According to HSE06+D3(BJ), MnCoS2 in P-4m2 (remark: doubtful: it includes the strain energy of another functional's geometry) has an enthalpy of formation of 0.0 eV per atom.

At the HSE06 level, an YScCS(11-20) slab in P63mc (3.5 Å thick layer) shows an electron affinity of 2.0 eV.